AlClInP (space group R3m, rhombohedral) | vdW-DF-cx (remark: doubtful) | direction-averaged hole mass mh (harmonic mean) 0.407 mₑ
SrPbTi2O6 (space group P4/mmm) | r²SCAN (remark: doubtful) | direction-averaged hole mass mh (harmonic mean) 1.410 mₑ
cadmium zinc sulfide (CdZn5S6) (space group P3m1, trigonal) | r²SCAN | direction-averaged hole mass mh (harmonic mean) 0.623 mₑ
GeSi (space group C2/m, monoclinic), +1.5% equibiaxial strain in (100) | GFN1-xTB (tight binding) (remark: doubtful: the gap is so narrow that the bands may be inverted) | direction-averaged hole mass mh (harmonic mean) 0.157 mₑ
ZrO2 (space group P42/nmc), +1.2% uniaxial strain along [110] | r²SCAN (remark: doubtful) | direction-averaged hole mass mh (harmonic mean) 1.462 mₑ
rutile F2Mg (space group P42/mnm, tetragonal), -0.8% [110] uniaxial strain | GGA-PBE | direction-averaged hole mass mh (harmonic mean) 3.060 mₑ | energy relative to the unstrained structure 0.554 meV/atom | σ_uniaxial (tensile > 0) -1.459 GPa
GeO6SnZn2 (space group C2/m, monoclinic), -1% [001] uniaxial strain | GGA-PBEsol (remark: doubtful) | direction-averaged hole mass mh (harmonic mean) 1.439 mₑ
AgBr6Cs2Sb (space group Fm-3m, cubic), constrained to the Cs2AgSbI6 lattice | GGA-PBE | direction-averaged hole mass mh (harmonic mean) 0.646 mₑ
GeSi9 (space group R3m, rhombohedral), +1% [1-100] uniaxial strain | GFN1-xTB (tight binding) | direction-averaged hole mass mh (harmonic mean) 0.295 mₑ
MoWSSe3 (space group P3m1) | GFN1-xTB (tight binding) (remark: doubtful: it relaxed to a cell whose proportions differ from the given one's by over 8%) | direction-averaged hole mass mh (harmonic mean) 0.705 mₑ
zinc lead oxide (ZnPb3O4) (space group P4mm, tetragonal), +1% [100] uniaxial strain | revPBE+D3(BJ) | direction-averaged hole mass mh (harmonic mean) 2.448 mₑ | energy relative to the unstrained structure -0.039 meV/atom | σ_uniaxial (tensile > 0) 0.012 GPa
gallium telluride (GaTe), free-standing 2D crystal | DFT-LDA | direction-averaged hole mass mh (harmonic mean) 2.129 mₑ
indium gallium oxide (InGaO3) (space group Cm, monoclinic), -1% [010] uniaxial strain | GGA-PBEsol | direction-averaged hole mass mh (harmonic mean) 1.839 mₑ | energy relative to the unstrained structure 0.830 meV/atom | σ_uniaxial (tensile > 0) -2.206 GPa
rock-salt MgSe | DFT-LDA | direction-averaged hole mass mh (harmonic mean) 0.332 mₑ
AsGe2P3Zn2 (space group C2, monoclinic), external pressure of 3 GPa | GGA-PBEsol | direction-averaged hole mass mh (harmonic mean) 0.184 mₑ
tungsten molybdenum sulfide (WMo4S10) (space group Cm, monoclinic), +3% equibiaxial strain in (100) | GFN1-xTB (tight binding) | direction-averaged hole mass mh (harmonic mean) 0.925 mₑ | energy relative to the unstrained structure 10.35 meV/atom | mean in-plane normal stress in the tension-positive convention 3.004 GPa
AsIPbSr (space group R3m, rhombohedral) | optB88-vdW | direction-averaged hole mass mh (harmonic mean) 0.653 mₑ
gallium aluminum nitride (Ga5AlN6) (space group P3m1, trigonal), -1.5% equibiaxial strain in (0001) | r²SCAN | direction-averaged hole mass mh (harmonic mean) 0.560 mₑ | energy relative to the unstrained structure 7.443 meV/atom | mean in-plane normal stress in the tension-positive convention -7.259 GPa
scandium aluminum oxide (ScAl3O6) (space group P-3m1, trigonal), external pressure of 8 GPa | GGA-PBE | direction-averaged hole mass mh (harmonic mean) 0.824 mₑ
InSbSe3, sheet, on the lattice of BiSbSe3 | DFT-LDA | direction-averaged hole mass mh (harmonic mean) 0.340 mₑ
BrClK2 (space group R-3m, rhombohedral), +0.5% equibiaxial strain in (0001) | AM05 | direction-averaged hole mass mh (harmonic mean) 1.835 mₑ | energy relative to the unstrained structure 0.130 meV/atom | mean in-plane normal stress in the tension-positive convention 0.117 GPa
H2OSn2 (space group C2/m, monoclinic), +1.5% equibiaxial strain in (010) | PBE+D2 | direction-averaged hole mass mh (harmonic mean) 0.308 mₑ
CO2 (space group P6222) | GGA-PBEsol (remark: doubtful) | direction-averaged hole mass mh (harmonic mean) 1.743 mₑ
Mo4SeTe7 (space group P3m1, trigonal) | r²SCAN | direction-averaged hole mass mh (harmonic mean) 1.473 mₑ